Calculated properties

GGA-PBE run on Fe2CoPtNi8 (Amm2) (remark: doubtful: it includes the strain energy of another functional's geometry) finished: heat of formation = -0.06 eV per atom
MACE-MPA-0+D3(BJ) (machine-learned potential) run on MgSnO2 (P4/nmm) finished: volume = 14.5 Å^3/atom
PBE+U run on MnCr2As2O10 (Fddd) finished: volume = 11.9 Å^3/atom
GGA-PBEsol run on HgGeO3 (R32) (remark: doubtful) finished: electronic density of states near the Fermi level (within about 0.2 eV) = 0.038 states/eV per atom
PET-OMAD-S (machine-learned potential) run on ZnTiBi2 (P3m1), (0001) in-plane biaxial strain of +1.2% finished: volume = 27.5 Å^3/atom
r²SCAN run on Co2Ni2AlSi7 (Fmm2) finished: electronic density of states near the Fermi level (within about 0.4 eV) = 0.240 states/eV per atom
GGA-PBEsol run on V2Se3Te, 2D form finished: magnetic moment = 0.33 μB/atom
PET-MAD-S 1.6 (machine-learned potential) run on In4Ga3AlN8 (P-4) (remark: without LO-TO splitting) finished: ω_max(Γ) = 695 1/cm
optB88-vdW run on TiTeSe (P3m1) finished: electronic density of states near the Fermi level (within about 0.2 eV) = 0.361 states/eV per atom, mean carrier speed at the Fermi energy = 3.088 10⁵ m/s
HSE06+D3(BJ) run on Sc3InGa2N6 (Cm) finished: calculated smallest direct gap = 2.632 eV
GGA-PBEsol run on Ge4Si (Imma), (010) in-plane biaxial strain of -2% finished: E(ε) − E(0) = 9.660 meV/atom, average in-plane stress (tensile positive) = -3.552 GPa
GGA-PBE run on NbV3O8 (C2/m) (remark: doubtful: it includes the strain energy of another functional's geometry) finished: heat of formation = -2.42 eV per atom
GFN1-xTB (tight binding) run on Al2PAs (R3m), [0001] axis strained uniaxially by -3% finished: volume = 21.1 Å^3/atom
EAM (force field) run on TiCo2Al (P4/mmm), (110) in-plane biaxial strain of +2% finished: E(ε) − E(0) = -1.852 meV/atom, average in-plane stress (tensile positive) = -0.594 GPa
PET-OMat-S (machine-learned potential) run on HfVO4 (P-4m2) (remark: without LO-TO splitting) finished: ω_max(Γ) = 670 1/cm
GGA-PBEsol run on ScAlN2 (P4/mmm), +2.4% biaxial (100) strain at constant perpendicular cell length finished: average nearest-neighbor distance = 2.173 angstrom, shortest bond length from Al to its first coordination sphere = 2.173 angstrom, distance from aluminum to the furthest atom in its first coordination sphere = 2.209 angstrom
PET-OMAD-S (machine-learned potential) run on TiTaC2 (R-3m) finished: lowest ω_opt(Γ) (< 0 if imaginary) = 184.2 1/cm
PBE+D3 run on Ge2N2O (Imm2), [010] axis strained uniaxially by -3% finished: E(ε) − E(0) = 5.679 meV/atom, uniaxial tensile stress (negative in compression) = -4.327 GPa
PBE+D3 run on AlB2N2P (Cm) finished: calculated energy gap = 0.20 eV
GGA-PBEsol run on FeCoPtNi (Pmmm), [001] axis strained uniaxially by +0.8% finished: electronic density of states near the Fermi level (within about 0.2 eV) = 0.723 states/eV per atom, spin polarization P close to the Fermi level = -46.48 %, highest spin magnetic moment among all atomic sites = 2.886 μB, E(ε) − E(0) = 0.470 meV/atom
GFN1-xTB (tight binding) run on W3MoSe8 (Imm2), -4.5% biaxial strain in the (010) plane (remark: doubtful) finished: electron band mass = 0.47 m₀
optB88-vdW run on TaMo3S5Se3 (Pm), +1.5% uniaxial strain along [001] finished: volume = 20.3 Å^3/atom
GGA-PBEsol run on ThCr2Si2-type BaCo2As2, spin-paired calculation (remark: doubtful) finished: electronic density of states near the Fermi level (within about 0.4 eV) = 0.863 states/eV per atom
rev-vdW-DF2 run on Hg2ZnTe3 (I-4m2) finished: volume = 34.4 Å^3/atom